First-principles data

ZrNBr, two-dimensional (2D) nanosheet, biaxial strain ε_∥ = +1% by TPSS -> ionisation energy 6.34 eV